First-principles data

Ti6Si2BC [C2/m], ε_biax = -1% in the (001) plane by PBEsol → density of states within about 0.2 eV of the Fermi level 0.644 states/eV per atom, energy relative to the unstrained cell 2.787 meV/atom, mean in-plane stress, positive in tension -3.358 GPa
Pd3TeSSe4 [P3m1] by LDA → density of states within about 0.2 eV of the Fermi level 0.429 states/eV per atom
Al4GaY2Si [Amm2], ε_biax = -0.75% in the (001) plane by PBEsol → density of states within about 0.2 eV of the Fermi level 0.214 states/eV per atom, energy relative to the unstrained cell 0.484 meV/atom, mean in-plane stress, positive in tension -0.588 GPa
Hg2Sn2STe3 [Pmmm] by r2SCAN → density of states within about 0.2 eV of the Fermi level 0.337 states/eV per atom
Al3Cu3Co2 [Pmmm] by PBEsol → density of states within about 0.2 eV of the Fermi level 0.504 states/eV per atom, spin polarisation near the Fermi level 1.93 %, largest spin moment on one atom 0.345 μB
V3N [P-6m2] by HLE17 → density of states within about 0.2 eV of the Fermi level 1.148 states/eV per atom, mean Fermi velocity 2.201 10⁵ m/s
AlCu3Ir4 [I4/mmm] by LAK → density of states within about 0.2 eV of the Fermi level 1.251 states/eV per atom
Cu2CoSc3 [P4/mmm], cell parameters taken from Sc3CoAu2 by TPSS → density of states within about 0.2 eV of the Fermi level 0.881 states/eV per atom, largest spin moment on one atom 0.000 μB